1. amorphous InGaZnO4 generated with a cooling rate of 3 K/ps, O atom (bonded to 1 In and 3 Zn at 1.93 to 2.17 Å), pristine structure from quench run 8: r2SCAN with semicore states (remark: such values missed their lab check; a learned potential made the glass) NQCC C_Q for ¹⁷O -1.76 MHz